Calculated properties

| Crystal | Symmetry | Case | Method | Result |
|---|---|---|---|---|
| trigonal rubidium nickel indium chloride (RbNiInCl6) | No. 149 | (11-20) slab, 12.7 Å thick film | HSE06 | average distance from each atom to its closest neighbor 2.483 Å; slab thickness d between the centres of the outermost atoms 12.49 Å; closest atom–atom distance 2.212 Å |
| tetragonal Cs<sub>2</sub>AsF<sub>5</sub>(100) surface | I4mm | 13.2 Å thick layer | r2SCAN | average distance from each atom to its closest neighbor 2.191 Å; slab thickness d between the centres of the outermost atoms 12.45 Å; closest atom–atom distance 1.783 Å |
| monoclinic Al<sub>2</sub>NP(010) surface | Cm | 3.5 Å thick layer | HSE06 | average distance from each atom to its closest neighbor 1.920 Å; slab thickness d between the centres of the outermost atoms 3.240 Å; closest atom–atom distance 1.789 Å |
| rhombohedral MoSSe | R3m | 2D form, 4-layer slab | HSE06+D3 | average distance from each atom to its closest neighbor 2.427 Å; height difference Δz between the highest and lowest atoms 22.26 Å; mean spacing of neighbouring layers 6.333 Å |
| LaIr2Al2 | P4/nmm | (100) surface, 8.5 Å film | r2SCAN | average distance from each atom to its closest neighbor 2.583 Å; slab thickness d between the centres of the outermost atoms 6.806 Å; closest atom–atom distance 2.407 Å |
| Mo<sub>4</sub>Nb | - | slab model of the (010) surface, ≈9-Å-thick layer, film plane {110} in the underlying cubic frame, outermost Mo exchanged for Re | PBEsol | average distance from each atom to its closest neighbor 2.639 Å; height difference Δz between the highest and lowest atoms 6.934 Å; first-neighbor distance from a substitutional site to the film's host atoms 2.605 Å |
| tetragonal PtCo<sub>2</sub>(001) surface | I4<sub>1</sub>/amd | 21.9 Å thick layer | PBEsol | average distance from each atom to its closest neighbor 2.510 Å; slab thickness d between the centres of the outermost atoms 20.00 Å; closest atom–atom distance 2.424 Å |
| NaAg2AsO4 | I-42m | (100) surface, 12.3 Å film | HSE06 | average distance from each atom to its closest neighbor 1.905 Å; slab thickness d between the centres of the outermost atoms 11.75 Å; closest atom–atom distance 1.666 Å |